Calculated properties

| compound | space group | system | method | remark | highest-frequency Γ mode without LO–TO splitting [cm^-1] |
|---|---|---|---|---|---|
| La-Cu-Sn compound La3Cu4Sn4 | I-43m | - | PET-OMat-S (machine-learned potential) | without LO-TO splitting | 235 |
| Cr-Co compound CrCo5 | Cmmm | - | MACE-MPA-0 (machine-learned potential) | without LO-TO splitting | 226 |
| B7N2P2As3 | Cm | - | DFT-PBEsol | without LO-TO splitting | 909 |
| barium calcium antimonide (BaCaSb) | P4/nmm | - | DFT-HSE06 | without LO-TO splitting | 207 |
| Hf-Zr-Ag compound HfZr2Ag | P4/mmm | - | PET-MAD-S 1.6 (machine-learned potential) | without LO-TO splitting | 160 |
| LaNbCo4 | F-43m | - | MACE-MPA-0 (machine-learned potential) | without LO-TO splitting | 258 |
| In2GaPAs2 | I-4m2 | - | DFT (LDA) | without LO-TO splitting | 322 |
| Fe-Mn-Ni compound FeMn2Ni | P2/m | - | SevenNet-l3i5 (machine-learned potential) | without LO-TO splitting | 333 |
| Cd2Pb3S3Se2 | Imm2 | - | PET-OMAD-S (machine-learned potential) | without LO-TO splitting | 246 |
| Ru2Mn | P-3m1 | - | MACE-MPA-0 (machine-learned potential) | not the ground state; without LO-TO splitting | 232 |
| manganese bismuth oxide (MnBi2O6) | P-31m | - | PET-OMat-S (machine-learned potential) | without LO-TO splitting | 518 |
| ZnIn2PbAs4 | I-42m | - | DFT-PBEsol | without LO-TO splitting | 226 |
| Ni-Pd-In compound Ni4Pd3In3 | P2/m | - | DFT-PBEsol | without LO-TO splitting | 259 |
| magnesium titanium oxide (Mg6TiO8) | Fm-3m | +2% axial strain in the [001] direction | DFT-PBEsol | without LO-TO splitting | 647 |
| Ca-Ag-Ga compound Ca3Ag2Ga | P4/mmm | - | PET-MAD-S 1.6 (machine-learned potential) | without LO-TO splitting | 180 |
| anti-CdCl2-type Cs2O | R-3m | - | DFT-PBEsol | without LO-TO splitting | 287 |
| hafnium titanium tantalum nitride (HfTi2Ta2N5) | R-3m | - | PET-OMat-S (machine-learned potential) | without LO-TO splitting | 542 |
| hafnium ruthenium germanide (Hf2RuGe2) | P4/mbm | - | PET-OMat-S (machine-learned potential) | without LO-TO splitting | 277 |
| Y-Pt-Au compound YPtAu4 | F-43m | - | SevenNet-l3i5 (machine-learned potential) | without LO-TO splitting | 216 |
| Sn-Pd-In compound SnPd4In | Cmmm | - | PET-OMat-S (machine-learned potential) | without LO-TO splitting | 179 |
| iron silicide (Fe7Si) | I4/mmm | - | DFT-PBEsol | without LO-TO splitting | 360 |
| Ti2GeN | P6_3/mmc | - | SevenNet-l3i5 (machine-learned potential) | without LO-TO splitting | 530 |
| Rh-Ni-Al compound RhNi3Al4 | P4/mmm | - | DFT-HSE06 | without LO-TO splitting | 399 |
| hafnium telluride (HfTe2) | P-3m1 | - | PET-OMAD-S (machine-learned potential) | without LO-TO splitting | 184 |
| V-Pd-In compound VPd6In | P4/mmm | - | DFT-HSE06 | without LO-TO splitting | 218 |
| yttrium copper carbide (YCuC) | P4_2/mmc | - | DFT-HSE06 | without LO-TO splitting | 705 |
| Co-Cu-Al compound CoCu4Al7 | Cmm2 | - | MACE-MPA-0 (machine-learned potential) | without LO-TO splitting | 354 |
| scandium zinc antimonide (Sc2ZnSb4) | P-4m2 | - | PET-MAD-S 1.6 (machine-learned potential) | without LO-TO splitting | 193 |
| Ni-Cu-In compound NiCuIn2 | P-6m2 | - | DFT-PBEsol | without LO-TO splitting | 224 |
| Mn-Ir-Ga-Al compound Mn2Ir4GaAl | P4/mmm | - | DFT (LDA) | without LO-TO splitting | 356 |
| Al5InNP3As2 | Pm | - | GFN1-xTB (tight binding) | without LO-TO splitting | 449 |
| C4H8I4Sn | P-421c | at 6 GPa | r2SCAN+D3(BJ) | without LO-TO splitting | 3214 |